Calculated properties

formula	case	method	remark	energy of the deepest well located, relative to the separated reactants [eV]	reaction energy from the most strongly bound state found to the separated products [eV]
fluorinated monoclinic ZrO2(-111), with 18.0 F per nm²	ligand transfer F* + AlCl2(CH3) → Cl* + AlFCl(CH3), which hands Cl to a top Zr atom (originally bonded to 5 F and 3 O), 1.33 nm² cell	rev-vdW-DF2//r²SCAN+rVV10	not checked against measurements; the starting site has a lower form; the surface is metastable, as it has a lower form	-1.44	1.57
α-Al₂O₃(0001) slab with a fluorinated surface holding 10.2 F per nm²	ligand transfer F* + SiCl3(CH3) → Cl* + SiFCl2(CH3), which hands Cl to a top Al atom (originally bonded to 2 O and 2 F), A = 1.37 nm² per surface cell	HSE06-D3(BJ)//r²SCAN+rVV10	not checked against measurements; the starting site has a lower form	-1.07	0.73